Simulation summary

[v2-sregTM] Fe₃Sn in Pm3̄n, cubic: calculated band gap E_g = 0.0 eV
[TM] TiIrCuAl₅ in P3m1, trigonal: calculated band gap E_g = 0.0 eV
[hybrid DFT (HSE06)] SiO₂ in P1, triclinic, -1% [100] uniaxial strain: calculated band gap E_g = 7.6 eV [expt.: unstrained SiO2 (amorphous, fused silica): band gap 9.0 eV (298 K)]
[HSE06+D3(BJ)] TaPtS₄ in P2/m, monoclinic, pressure: 0.5 GPa: calculated band gap E_g = 0.0 eV
[HSEsol] Na₂CaGe in Fm3̄m, cubic: calculated band gap E_g = 0.3 eV
[optB88-vdW] ZrTaW2C4 in C2/m, at 4.5 GPa: calculated band gap E_g = 0.0 eV
[hybrid DFT (HSE06)] Co4CuSe8 in F-43m: calculated band gap E_g = 0.0 eV
[hybrid DFT (HSE06)] NiZn₂O₄ in Imma, orthorhombic, -0.75% biaxial strain parallel to (010) (remark: doubtful): calculated band gap E_g = 0.8 eV